Cu₃Ag₃Zn₂ [Pm] by r2SCAN => real part of the dielectric constant at a wavelength of 633 nm -20, imaginary part of the dielectric function at 633 nm 6.2
CaSc₂Pd₄Zn [R3̄m] by r2SCAN => real part of the dielectric constant at a wavelength of 633 nm -2.1, imaginary part of the dielectric function at 633 nm 7.3